Simulation summary

W2Co21B6 (Fm-3m), double counting: fixed, kelvin: 600
functional: r2SCAN+DMFT at 600 K with a fixed double counting
magnetic-ion share of the DMFT DOS at the gap edge where that share is smaller (0 if gapless or if a wide band sets the gap): 0.00 %

Ni<sub>2</sub>Pt<sub>3</sub> (P-1), double counting: fixed, kelvin: 600
functional: r2SCAN+DMFT at 600 K with a fixed double counting
magnetic-ion share of the DMFT DOS at the gap edge where that share is smaller (0 if gapless or if a wide band sets the gap): 0.00 %